{"compound": "MoN (molybdenum mononitride)", "space_group": "Pnma, orthorhombic", "system": "V_Mo–S complex, S with 5 Mo and 4 N neighbors, host N shifted to off-lattice positions", "method": "r2SCAN", "remark": "not checked against measurements; the small cell strains the interstitial, raising its energy", "binding energy of interstitial sulfur to the vacancy excluding ZPE (positive for attraction) [eV]": 1.43, "ZPE-corrected binding energy of interstitial sulfur to the vacancy (positive for attraction) [eV]": 1.44}